DFT results

Compound; Symmetry; Case; Theory; Remark; Relative energy taking the Amm2 atomic ordering with 42% unlike-species pairs as zero [meV atom⁻¹]
ordered InP₀.₃₇₅As₀.₆₂₅; Pm, #6; Pm order with 42% unlike pairs; HSE06; doubtful: it includes the strain energy of another functional's geometry; 0.064